crystal; symmetry; functional; result; expt.
YCr2Si2; I4/mmm; r²SCAN+rVV10; "density ρ 4.92 g cm⁻³; formation energy with respect to competing phases -76 meV per atom; cohesive energy 4.87 eV atom⁻¹; density of states at the Fermi level 0.43 per eV per atom"; -
Ca3In2Si3O12; Ia-3d; DFT (r2SCAN); "density ρ 4.44 g cm⁻³; formation energy with respect to competing phases -19 meV per atom; cohesive energy 5.88 eV atom⁻¹"; -
KCu4As2; R-3m; r²SCAN+rVV10; "density ρ 6.01 g cm⁻³; formation energy with respect to competing phases -22 meV per atom; cohesive energy 3.59 eV atom⁻¹; density of states at the Fermi level 0.28 per eV per atom"; -
Na3Cu2SbO6; C2/m; DFT (r2SCAN); "density ρ 5.09 g cm⁻³; cohesive energy 4.01 eV atom⁻¹"; -
Ba2CuPdO4; C2/m; DFT (r2SCAN); "density ρ 6.30 g cm⁻³; formation energy with respect to competing phases 3 meV per atom; cohesive energy 4.76 eV atom⁻¹"; -
BiXeBr3; Fd-3m; r²SCAN+rVV10; "density ρ 4.41 g cm⁻³; formation energy with respect to competing phases 94 meV per atom; cohesive energy 1.99 eV atom⁻¹"; -
NaCrSe2; R-3m; DFT (r2SCAN); "density ρ 4.67 g cm⁻³; formation energy with respect to competing phases -95 meV per atom; cohesive energy 3.51 eV atom⁻¹"; -
LuCuTe2; P2_1/m; DFT (r2SCAN); "density ρ 7.55 g cm⁻³; formation energy with respect to competing phases 46 meV per atom; cohesive energy 4.15 eV atom⁻¹"; -
BaTlAsP6; P2_1/m; DFT (r2SCAN); "density ρ 4.01 g cm⁻³; formation energy with respect to competing phases 35 meV per atom; cohesive energy 3.41 eV atom⁻¹"; -
Cs4Ag5O10; P2/m; DFT (r2SCAN); "density ρ 5.17 g cm⁻³; formation energy with respect to competing phases 58 meV per atom; cohesive energy 3.00 eV atom⁻¹; density of states at the Fermi level 0.47 per eV per atom"; -
Tl2Cu2SnS4; Ibam; r²SCAN+rVV10; "density ρ 6.46 g cm⁻³; formation energy with respect to competing phases 31 meV per atom; cohesive energy 3.61 eV atom⁻¹"; -
LiCdI3; P-3m1; r²SCAN+rVV10; "density ρ 4.78 g cm⁻³; cohesive energy 2.37 eV atom⁻¹"; -
Cu2AlBS4; Pmn2_1; r²SCAN+rVV10; "density ρ 3.81 g cm⁻³; formation energy with respect to competing phases 28 meV per atom; cohesive energy 4.52 eV atom⁻¹"; -
Mn2V7O11; P-1; r²SCAN+U; "density ρ 5.27 g cm⁻³; formation energy with respect to competing phases 44 meV per atom"; -
Cs3Cr3Te4; P63/m; r²SCAN+rVV10; "density ρ 4.85 g cm⁻³; formation energy with respect to competing phases 68 meV per atom; cohesive energy 3.08 eV atom⁻¹"; -
CrPS3; C2/m; r²SCAN+rVV10; "density ρ 2.99 g cm⁻³; formation energy with respect to competing phases 91 meV per atom; cohesive energy 3.88 eV atom⁻¹"; -
cubic BaSnO3; Pm-3m; DFT (r2SCAN); "density ρ 7.16 g cm⁻³; formation energy with respect to competing phases -36 meV per atom; cohesive energy 5.23 eV atom⁻¹"; density = 7.24 g/cm³
Cs3EuCl6; P2_1/c; DFT (PBE); "density ρ 3.10 g cm⁻³; formation energy with respect to competing phases 7 meV per atom; cohesive energy 3.33 eV atom⁻¹"; -
Tl2Hg3Se4; P2/c; r²SCAN+rVV10; "density ρ 8.56 g cm⁻³; cohesive energy 2.28 eV atom⁻¹"; -
LaMnNi4; P6_222; DFT (r2SCAN); "density ρ 8.04 g cm⁻³; formation energy with respect to competing phases 28 meV per atom; cohesive energy 4.54 eV atom⁻¹; density of states at the Fermi level 0.57 per eV per atom"; -
CeOs3Al2; P-3m1; DFT (r2SCAN); "density ρ 13.42 g cm⁻³; formation energy with respect to competing phases 233 meV per atom; cohesive energy 6.12 eV atom⁻¹; density of states at the Fermi level 0.47 per eV per atom"; -
ThCoNi4; P-6m2; DFT (r2SCAN); "density ρ 10.58 g cm⁻³; cohesive energy 5.14 eV atom⁻¹; density of states at the Fermi level 0.999 per eV per atom"; -
K4RhO4; I4/m; DFT (r2SCAN); "density ρ 3.28 g cm⁻³; formation energy with respect to competing phases -80 meV per atom; cohesive energy 3.57 eV atom⁻¹"; -
Tl7Sb6S13; R-3; DFT (r2SCAN); "density ρ 6.19 g cm⁻³; formation energy with respect to competing phases 42 meV per atom; cohesive energy 3.00 eV atom⁻¹; density of states at the Fermi level 0.36 per eV per atom"; -